Pt2TaS3Te2Se (Cm, #8) by r²SCAN+D3(BJ) -> average distance from Se to its 3 nearest neighbors 2.624 Å, average distance from Te to its 3 nearest neighbors 2.697 Å
Pt4S2SeOTe4 (Cm, #8) by r²SCAN+rVV10 -> average distance from Se to its 3 nearest neighbors 2.592 Å, average distance from O to its 3 nearest neighbors 2.301 Å
Sn2WZrSe4S4 (P-1, #2) by r2SCAN -> average distance from Se to its 3 nearest neighbors 2.703 Å
Rb2Zn2OSe2 (C2/m) by HSE06 -> average distance from Se to its 3 nearest neighbors 2.552 Å
Sn3Ge3SeS3Te2 (Cm, #8) by PBEsol -> average distance from Se to its 3 nearest neighbors 2.678 Å, average distance from S to its 3 nearest neighbors 2.716 Å
Ga2TeSe2 (Cm) by r²SCAN+D3(BJ) -> average distance from Se to its 3 nearest neighbors 2.515 Å, average distance from Te to its 3 nearest neighbors 2.671 Å
Rh3K3TeSe5 (Cm, #8) by HSE06 -> average distance from Se to its 3 nearest neighbors 2.535 Å, average distance from Te to its 3 nearest neighbors 2.617 Å
Hf2Ti2Se3S5 (P1) by r²SCAN+rVV10 -> average distance from Se to its 3 nearest neighbors 2.601 Å
Zr2HfSeS5 (Cm, #8) by r²SCAN+D3(BJ) -> average distance from Se to its 3 nearest neighbors 2.681 Å, average distance from S to its 3 nearest neighbors 2.555 Å
Sn2Ge2STe2Se (Pm, #6) by r²SCAN+rVV10 -> average distance from Se to its 3 nearest neighbors 2.585 Å, average distance from Te to its 3 nearest neighbors 2.856 Å
SnZn2Te2Se2 (P2, #3) by r2SCAN -> average distance from Se to its 3 nearest neighbors 2.521 Å, average distance from Te to its 3 nearest neighbors 2.684 Å
W4S6TeSe (Cm, #8) by HSE06+D3 -> average distance from Se to its 3 nearest neighbors 2.515 Å, average distance from Te to its 3 nearest neighbors 2.688 Å
Cu2AgFrTeSe (Cm, #8), m/n superlattice, m = 1, n = 1 by r2SCAN -> average distance from Se to its 3 nearest neighbors 2.377 Å, average distance from Te to its 3 nearest neighbors 2.531 Å
NaCu2PSe2S2 (Fmm2) by HSE06 -> average distance from Se to its 3 nearest neighbors 2.386 Å
InAuTeSe (P1, #1) by r2SCAN -> average distance from Se to its 3 nearest neighbors 2.621 Å
TaHf3S6TeSe (Cm, #8) by r²SCAN+D3(BJ) -> average distance from Se to its 3 nearest neighbors 2.644 Å, average distance from Te to its 3 nearest neighbors 2.839 Å
ordered NbSe0.5S1.5 (Cm, #8) by r²SCAN+D3(BJ) -> average distance from Se to its 3 nearest neighbors 2.607 Å, average distance from S to its 3 nearest neighbors 2.471 Å
Ga3SeS2 (P-1, #2) by r²SCAN+D3(BJ) -> average distance from Se to its 3 nearest neighbors 2.448 Å
ordered GeSe0.75S0.25 (Pm, #6) by r²SCAN+rVV10 -> average distance from Se to its 3 nearest neighbors 2.555 Å, average distance from S to its 3 nearest neighbors 2.446 Å
CuAlSeS (Pm) by r2SCAN -> average distance from Se to its 3 nearest neighbors 2.370 Å, average distance from S to its 3 nearest neighbors 2.237 Å
Pt3S2SeOTe2 (Cm, #8) by PBEsol -> average distance from Se to its 3 nearest neighbors 2.543 Å, average distance from O to its 3 nearest neighbors 2.240 Å
Sn3Ge3Se4Te2 (Cm, #8) by PBEsol -> average distance from Se to its 3 nearest neighbors 2.797 Å
Lu3K3Se2S4 (C2/m, #12) by HSE06 -> average distance from Se to its 3 nearest neighbors 2.838 Å, average distance from S to its 3 nearest neighbors 2.717 Å
Hf2ZrSnSe8 (C2/m) by r²SCAN+rVV10 -> average distance from Se to its 3 nearest neighbors 2.692 Å
Au2In2TeSe3 (P1) by r2SCAN -> average distance from Se to its 3 nearest neighbors 2.634 Å
ordered SnS1.5Se0.5 (C2/m, #12) by r²SCAN+D3(BJ) -> average distance from Se to its 3 nearest neighbors 2.682 Å
Tl2TeSeO6F2 (Pm, #6) by r2SCAN -> average distance from Se to its 3 nearest neighbors 1.713 Å
NbWS2TeSe (Pm, #6) by r²SCAN+rVV10 -> average distance from Se to its 3 nearest neighbors 2.570 Å, average distance from Te to its 3 nearest neighbors 2.758 Å